* (101)-oriented ThCr2Si2-type BaRu<sub>2</sub>As<sub>2</sub> surface, 3.9 Å thick: PBEsol VBM depth below vacuum 4.32 eV
* GaAl<sub>3</sub>P<sub>3</sub>As, (11-20) surface slab, thickness: approx. 10 Å, indexing: ordered cell: PBEsol VBM depth below vacuum 5.61 eV
* (10-10)-oriented rhombohedral YScN<sub>2</sub> surface [R-3m], 3.8 Å thick: r2SCAN VBM depth below vacuum 3.57 eV
* (010)-oriented orthorhombic ordered Hg<sub>0.5</sub>Zn<sub>0.5</sub>S surface [Pna2<sub>1</sub>], 7.9 Å thick: HSE06 VBM depth below vacuum 6.59 eV
* (010)-oriented monoclinic ordered Mg<sub>0.5</sub>Cd<sub>0.5</sub>Se surface [Cm], 4.3 Å thick: PBEsol VBM depth below vacuum 6.10 eV
* (110)-oriented orthorhombic TlPbBr<sub>3</sub> surface [Cmcm], 12.4 Å thick: PBEsol VBM depth below vacuum 6.21 eV
* germanium nitride, (0001) surface slab, thickness of about 8 Å, with substitution of the outermost N by Sb: PBEsol VBM depth below vacuum 5.16 eV
* monoclinic aluminum thiophosphate [C2/m], nanosheet, 2 layers thick: rVV10 VBM depth below vacuum 6.27 eV
* (11-20)-oriented rhombohedral CsScS<sub>2</sub> surface [R3m], 9.6 Å thick: r2SCAN VBM depth below vacuum 3.99 eV
* (11-20)-oriented rhombohedral NaYTl<sub>2</sub>Cl<sub>6</sub> surface [R-3], 7.5 Å thick: r2SCAN VBM depth below vacuum 6.94 eV
* trigonal YGaI [P-3m1], nanosheet, 1L: optB88-vdW VBM depth below vacuum 4.09 eV
* AsP, nanosheet: r2SCAN VBM depth below vacuum 6.01 eV
* (010)-oriented orthorhombic SrY<sub>2</sub>Te<sub>4</sub> surface [Cmcm], 14.2 Å thick: HSE06 VBM depth below vacuum 5.55 eV
* MgCd2Se2Te [P3m1], (11-20) surface, 4.4 Å film: HSEsol VBM depth below vacuum 6.40 eV
* InGaAs2 [Pmc21], (010) surface, 7.2 Å film: HSE06 VBM depth below vacuum 5.24 eV
* ordered Hf<sub>0.6</sub>Zr<sub>0.4</sub>Se<sub>2</sub>, nanosheet: HSE06 VBM depth below vacuum 5.99 eV
* (10-11)-oriented trigonal Ca<sub>2</sub>PbBr<sub>6</sub> surface [P-31m], 9.0 Å thick: PBEsol+D3 VBM depth below vacuum 6.86 eV
* Ba2TaN3 [C2/c], (001) surface, 6.6 Å film: HSE12s VBM depth below vacuum 3.99 eV
* CaLa2ZrO6 [P21/c], (010) surface, 6.0 Å film: r2SCAN VBM depth below vacuum 5.28 eV
* Ba<sub>2</sub>CoN<sub>2</sub>, (001) surface slab, thickness ≈ 13 Å, indices referred to the ordered cell, C substituted for the outermost N: PBEsol VBM depth below vacuum 2.36 eV
* triclinic AgBSe<sub>2</sub> [P-1], nanosheet, 1L: v2-sregTM VBM depth below vacuum 5.73 eV
* (11-20)-oriented rhombohedral CsTlO<sub>2</sub> surface [R-3m], 3.5 Å thick: MVS VBM depth below vacuum 4.28 eV
* Ce2N2Se [P-3m1], (11-20) surface, 5.8 Å film: PBEsol VBM depth below vacuum 4.13 eV
* ZrPt4S5Se5 [Cm], sheet, 1 layer: HISS+SOC (remark: doubtful) VBM depth below vacuum 6.50 eV